DFT results

MgCo2In (Fm-3m) | r²SCAN+rVV10 | E$_{form}$: 0.20 eV per atom